Computed values

With derived from VASP (r²SCAN), and from the RPA on the lowest face (on RPBE's orbitals, with r²SCAN's relaxation), we obtain for CsCl-type CaCd a shear modulus × atomic spacing / surface energy (RPA) of 8.23.
Calculations on MoSi in P4/nmm with derived from our DFT code (r²SCAN), and from the RPA on the lowest face (on RPBE's orbitals, with r²SCAN's relaxation) yield a shear modulus × atomic spacing / surface energy (RPA) of 15.4.
With derived from our DFT code (r²SCAN), and from the RPA on the lowest face (on RPBE's orbitals, with r²SCAN's relaxation), we obtain for B2 AgZn a shear modulus × atomic spacing / surface energy (RPA) of 5.39.
With derived from our DFT code (r²SCAN), and from the RPA on the lowest face (on RPBE's orbitals, with r²SCAN's relaxation), we obtain for B2 NiAl a shear modulus × atomic spacing / surface energy (RPA) of 10.5.
Calculations on HfNi2 in I4/mmm with derived from our DFT code (r²SCAN), and from the RPA on the lowest face (on RPBE's orbitals, with r²SCAN's relaxation) yield a shear modulus × atomic spacing / surface energy (RPA) of 4.02.
With derived from our DFT code (r²SCAN), and from the RPA on the lowest face (on RPBE's orbitals, with r²SCAN's relaxation), we obtain for SrB₆ in Pm-3m a shear modulus × atomic spacing / surface energy (RPA) of 11.8.
Calculations on YAu₂ in I4/mmm with derived from our DFT code (r²SCAN), and from the RPA on the lowest face (on RPBE's orbitals, with r²SCAN's relaxation) yield a shear modulus × atomic spacing / surface energy (RPA) of 8.6.
With derived from our DFT code (r²SCAN), and from the RPA on the lowest face (on RPBE's orbitals, with r²SCAN's relaxation), we obtain for Y₂CuGe in Amm2 a shear modulus × atomic spacing / surface energy (RPA) of 13.5.